La2NiAuZn [P21/m]
functional: r2SCAN meta-GGA
plasma energy: 2.98 eV
root-mean-square Fermi velocity: 2.95 ×10⁵ m/s
electrical resistivity times electron MFP: 18.2 ×10⁻¹⁶ Ω m²
ħω_p,min: 2.41 eV
Drude plasma energy (maximum over directions): 3.38 eV
ρλ product along the best axis: 14.2 ×10⁻¹⁶ Ω m²

Cu4KO12P3 [P-1, #2]
functional: r2SCAN meta-GGA
energy above the hull (EAH): 2 meV atom⁻¹
atomization energy per atom: 4.82 eV per atom
mass density: 4.04 g/cc